Simulation summary

monoclinic Ga2O3, pair made of Mg on the Ga site and Fe on the Ga site, charge +1, spin 3/2, on the Ga site with 6 O at a mean 2.00 Å and the Ga site with 6 O at a mean 2.00 Å, about C1 symmetry, nucleus: O with 1 Fe at 1.75 Å, 1 Ga at 1.92 Å and 1 Mg at 2.17 Å, 1.75 Å from the atom with the most spin by r2SCAN on HSE06 geometries (remark: the ground state is unsure; in a test radical the isotropic part was over 25% off the all-electron value) → isotropic hyperfine parameter a for ¹⁷O -13.1 MHz, ¹⁷O dipolar hyperfine coupling T (A∥ = a_iso + 2T) 8.75 MHz
theta-Al2O3, pair made of Si on the Al site and Ga on the Al site, charge 0, spin 1/2, on the Al site with 4 O at a mean 1.77 Å and the Al site with 4 O at a mean 1.77 Å, about C1 symmetry, nucleus: O with 2 Al at 1.82 to 1.83 Å and 1 Ga at 1.84 Å, 3.34 Å from the atom with the most spin by DD-PBE0 on HSE06 geometries (remark: this charge is never the stable one) → isotropic hyperfine parameter a for ¹⁷O -85.1 MHz, ¹⁷O dipolar hyperfine coupling T (A∥ = a_iso + 2T) -8.66 MHz, oxygen-17 quadrupole coupling constant (QCC) 3.50 MHz, ∫(ρ↑ − ρ↓) dV over the atom's Voronoi cell 0.061 electrons
monoclinic HfO2, pair made of Ti on the Hf site and S on the O site, charge -2, spin 1, on the O site with 3 Hf at a mean 2.08 Å, about C1 symmetry, nucleus: O with 3 Hf at 2.10 to 2.15 Å and 1 Ti at 2.22 Å, 2.22 Å from the atom with the most spin by DD-PBE0 on HSE06 geometries → isotropic hyperfine parameter a for ¹⁷O 0.99 MHz, ¹⁷O dipolar hyperfine coupling T (A∥ = a_iso + 2T) 1.19 MHz, ∫(ρ↑ − ρ↓) dV over the atom's Voronoi cell 0.045 electrons
ordered Hf0.5Zr0.5O2 (Pc, #7), pair made of Sc on the Hf site and C on the O site, polar orthorhombic phase, Hf and Zr in alternate (001) planes, charge +2, spin 1/2, on the O site with 1 Hf and 2 Zr at a mean 2.11 Å, about C1 symmetry, nucleus: O with 2 Zr at 2.12 to 2.26 Å, 1 Sc at 2.15 Å and 1 Hf at 2.20 Å, 2.68 Å from the atom with the most spin by PBEsol on HSE06 geometries → isotropic hyperfine parameter a for ¹⁷O -7.98 MHz, ¹⁷O dipolar hyperfine coupling T (A∥ = a_iso + 2T) -2.29 MHz, oxygen-17 quadrupole coupling constant (QCC) -1.27 MHz, ∫(ρ↑ − ρ↓) dV over the atom's Voronoi cell 0.018 electrons